Calculated properties

| Crystal | Space group | System | Theory | Average outward displacement of the defect's nearest neighbors [Å] | Greatest distance moved by any host atom [Å] |
|---|---|---|---|---|---|
| ordered Cs0.5K0.5ClF | I4mm, tetragonal | neutral point defect K_Cs, periodic cell with 30 atoms | r2SCAN | -0.168 | 0.201 |
| Zr3Ge | P1, triclinic | neutral point defect V_Zr (4-fold site), periodic cell with 32 atoms | r2SCAN | -0.031 | 0.140 |